Computed values

bilayer of GaSe-type GaInSe2 (Se-Ga-In-Se from the bottom) on ZrSe2 midway between AbC AccA and AbC BaaB stacking, stacking notation starts at the bottom, capitals mark anions, common in-plane lattice imposed on the layers by rev-vdW-DF2 (remark: not checked against measurements; sensitive to the choice of valence shells) => energy relative to AbC AccA stacking 21.84 meV per unit cell, interlayer distance between facing atomic planes 3.220 Å